{"formula": "a Ga dangling bond (backed by two As and one O) with added SH near the interface of Al2O3 on cation-terminated In0.5Ga0.5As(001)", "case": "0.3 Å into the In0.5Ga0.5As from interface 2, the lower cation-terminated (001) face of In0.5Ga0.5As against Al2O3", "xc": "HSE06", "remark": "one site in one model; one charge is only metastable; a lower structure may be missing; the passivant also bonds to other atoms; this method missed its lab check", "(0/-1) charge transition level above the VBM of In0.5Ga0.5As [eV]": 1.15, "(-1/-2) charge transition level above the VBM of In0.5Ga0.5As [eV]": 1.35}